monoclinic sodium lead uranium bromide (Na2PbUBr8) (P2/m, no. 10) / r2SCAN+U / electron band mass: 13.00 m_e
triclinic C20H13Br2P (P-1, no. 2) / r2SCAN+rVV10 / electron band mass: 3.60 m_e
ZnRu2O6 (P42/mnm) / r²SCAN / electron band mass: 1.70 m_e
monoclinic cesium rubidium thallium bromide (CsRb3Tl2Br6) (C2/m, no. 12) / r2SCAN+rVV10 / electron band mass: 0.62 m_e
α-quartz germanium dioxide (P3121, no. 152) / r²SCAN / electron band mass: 0.42 m_e
monoclinic C7H6N4S3 (P21, no. 4) / r2SCAN+rVV10 / electron band mass: 3.70 m_e
monoclinic Ag3Rh(PO4)2 (C2/m, no. 12) / r²SCAN / electron band mass: 0.63 m_e
hexagonal Na3Sr3SbAs2 (P-62m, no. 189) / r2SCAN+rVV10 / electron band mass: 0.23 m_e
rhombohedral rubidium zinc bromide (Rb6ZnBr8) (R-3, no. 148) / r2SCAN+rVV10 / electron band mass: 0.60 m_e
triclinic Li4Cr3Sn2V3O16 (P1, no. 1) / r2SCAN+U / electron band mass: 39.00 m_e
Ca3TaAs3O (Pnma) / r²SCAN / electron band mass: 0.80 m_e
tetragonal sodium radium phosphide (Na2RaP2) (I4/mmm, no. 139) / r2SCAN+rVV10 / electron band mass: 0.50 m_e